Calculated properties

When BaSrGe3 (No. 63) is calculated with r²SCAN, the λ_dip (reflectance) is 520 nm and the reflectance at the dip minimum is 37 %.
We ran r²SCAN on Hf2ZnN (No. 194) and found that its λ_dip (reflectance) is 500 nm and its reflectance at the dip minimum is 47 %.
We ran r²SCAN on Zr5Ru4Ir (No. 123) and found that its λ_dip (reflectance) is 500 nm and its reflectance at the dip minimum is 46 %.
We ran r²SCAN on TiIrPdAl (No. 216) and found that its λ_dip (reflectance) is 630 nm and its reflectance at the dip minimum is 38 %.
When Ca3Ir2C (No. 15) is calculated with r²SCAN, the λ_dip (reflectance) is 470 nm and the reflectance at the dip minimum is 37 %.
We ran r²SCAN on Sc2Ni3Zn2 (No. 166) and found that its λ_dip (reflectance) is 690 nm and its reflectance at the dip minimum is 47 %.
When Ba3Ag2Sn4 (No. 12) is calculated with r²SCAN, the λ_dip (reflectance) is 450 nm and the reflectance at the dip minimum is 39 %.
When Y2Pd4InAl (P-3m1) is calculated with r²SCAN, the λ_dip (reflectance) is 500 nm and the reflectance at the dip minimum is 34 %.